Simulation summary

- Zn4SeS3 (P-43m), substitutional Rh impurity at the Zn site, chemically ordered alloy: DFT-r2SCAN (remark: this charge state isn't settled) distance from the Rh atom to its nearest neighbour, S (charge +1) 2.34 Å, displacement of the Rh atom from the lattice site (charge +1) 0.09 Å
- zinc blende ZnS, substitutional Rh impurity at the Zn site: DD-RSH-CAM distance from the Rh atom to its nearest neighbour, S (charge +2) 2.23 Å, displacement of the Rh atom from the lattice site (charge +2) 0.08 Å, distance from the Rh atom to its nearest neighbour, S (charge +1) 2.27 Å, displacement of the Rh atom from the lattice site (charge +1) 0.03 Å, distance from the Rh atom to its nearest neighbour, S (charge 0) 2.37 Å, displacement of the Rh atom from the lattice site (charge 0) 0.02 Å